Calculated properties

r²SCAN on HSE06 geometries run on diamond cubic Si (space group Fd-3m), Ge on Si's site next to interstitial Si, charge +1, spin 1/2, about Cs symmetry, nucleus: Si with 6 Si at 2.41 to 2.53 Å, part of the defect and with the most spin (remark: this charge is never the stable one; the isotropic part lacks core polarization) finished: isotropic ²⁹Si hyperfine coupling a = -79.6 MHz, axial ²⁹Si hyperfine coupling b (A∥ = a + 2b) = -28.4 MHz